Calculated properties

PBE run on TaNb₂C₃ [Immm], with the lattice vectors of TaNb₂N₃ finished: theoretical band gap = 0.0 eV